First-principles data

When BiLa2NF (I-4m2, #119) is calculated with r²SCAN (remark: metallic, and in good metals electrons carry most of the heat), the bulk over shear modulus is 2.14, the longitudinal sound speed is 3.69 km/s, the transverse sound speed is 1.98 km/s, the mean sound speed is 2.21 km/s, the Debye temperature is 228 K and the minimum lattice thermal conductivity is 0.51 W/(m K).

We ran r²SCAN on Cu2Ca3O4Cl2 (I4/mmm, #139) and found that its bulk over shear modulus is 1.49, its longitudinal sound speed is 5.75 km/s, its transverse sound speed is 3.42 km/s, its mean sound speed is 3.78 km/s, its Debye temperature is 463 K and its minimum lattice thermal conductivity is 1.2 W/(m K).